Calculated properties

crystal	space group	method	remark	density of states within about 0.4 eV of the Fermi energy [states/eV per atom]
Li4Ni	I4/mmm	LDA	doubtful: the average over energy may be far from the value at the Fermi level itself, and can even change the other way	0.662